Computed values

compound & case & functional & remark & result \\
\hline
monoclinic HfO$_{2}$ & nitrogen–silicon complex (N$_{i}$–Si$_{Hf}$), charge -1, at a 4-fold site of O, C1 symmetry, local vibrational mode: the 3rd highest of 4, mainly a stretch of O-Si & HSE06 at r2SCAN's lattice & its lab check passed, but had no case like this & wave number within the harmonic approximation 902 cm^-1 \\
gaseous MoO3 & name: molybdenum trioxide & ωB97M-V//ωB97X-D3(BJ) & - & adiabatic IE 11.00 eV \\
oxygen-vacancy–hydrogen complex near the interface of an amorphous HfO$_{2}$ film on amorphous In$_{2}$O$_{3}$ & 5.4 Å deep in a-HfO$_{2}$, measured from interface 1 & HISS & one site in one model; a nearby site is lower; a lower state of another sort isn't counted; a lower structure may be missing; the passivant doesn't stay bonded at the defect; includes a wider rearrangement of the stack; not checked against measurements & dissociation energy for release of a free H atom, E$_{F}$ = E$_{VBM}$ of a-In$_{2}$O$_{3}$ 7.76 eV; binding energy of H relative to a free H atom (positive if bound), Fermi level at midgap of amorphous In$_{2}$O$_{3}$ 6.28 eV; energy released on binding a free H atom, with the Fermi level at the conduction-band minimum of amorphous In$_{2}$O$_{3}$ 4.80 eV \\
second transition state in the aqueous cleavage of the Si-Cl bond of SiCl2(OH)-Cl by F⁻ & 3 further explicit waters, etchant at 1 mol/L, associative path; at this point: Si-Cl breaks & ωB97M-V/SMD//B3LYP-D4 & - & Si(central)–Cl(leaving) Wiberg index 0.41; intrinsic atomic orbital partial charge on the central silicon atom 1.56 e; IAO charge on the leaving Cl -0.61 e \\
pristine Mo(110) & HfCl4 adsorbed on a full inhibitor layer of butanal (bound by butanal → C4H7O* + ½ H2; 5.9 per nm²), less one molecule per cell,, lateral cell area: 1.54 nm² & r2SCAN+rVV10 & the adsorbed precursor has a lower state, perhaps behind a barrier & closest approach of the molecule's Hf to any inhibitor H atom 2.87 angstrom; Hf height of the precursor above the pristine layer's top heavy atom 1.5 angstrom; net Bader charge of the adsorbed molecule 0.00 e \\
orthorhombic Hf$_{0.5}$Zr$_{0.5}$O$_{2}$ MIM structure (W(001) electrodes, O excess of 6.0 atoms/nm²) & added Cl atom (bonded to 2 W at 2.44 to 2.50 Å and 1 Zr at 2.49 Å; 1.5 Å into the orthorhombic Hf0.5Zr0.5O2 from the electrode's outer plane that the polarization points towards) at Cl on O's site (1.5 Å into the orthorhombic Hf0.5Zr0.5O2 from the electrode's outer plane that the polarization points towards) in a stack & r²SCAN & one small model of the interface; the stack has a lower, rebuilt form; includes a wider rearrangement of the stack & Bader charge on Cl in the ground state -0.72 e; electron accumulation on the atom upon its core ionization, counted over bands within approx. 1 eV of the Fermi level 0.00 \\
SiH$_{2}$OC(CH$_{3}$)(CHC(CH$_{3}$)(O))(a) → SiHOC(CH$_{3}$)(CHC(CH$_{3}$)(O))(a) + H(a) on CoSi$_{2}$ (111) with Si termination & - & RPBE//rev-vdW-DF2 & not checked against measurements & reaction energy at infinite separation of the adsorbed species -0.36 eV \\
gas-phase dissociation SnCl2(OtBu)⁻ → SnCl2⁻ + OtBu & - & ωB97M-V//ωB97X-D3(BJ) & not checked against measurements & E$_{diss}$ at 0 K 3.58 eV \\